{"formula": "MgPd4Sb", "sg": "C2/m", "case": "neutral Pd(Mg) defect, 36-atom cell", "xc": "HSE06", "near-Fermi-level density of states (DOS, window half-width ≈ 0.4 eV) [states/eV per atom]": 0.313}
{"formula": "CrO2", "sg": "Pnma", "case": "S(O) defect (site 2 of 2), 6.25% S", "xc": "r²SCAN", "near-Fermi-level density of states (DOS, window half-width ≈ 0.4 eV) [states/eV per atom]": 0.340, "spin polarization near E_F [%]": 99.78, "M_tot per cell [μB]": 16, "maximum atom-resolved spin moment [μB]": 2.370}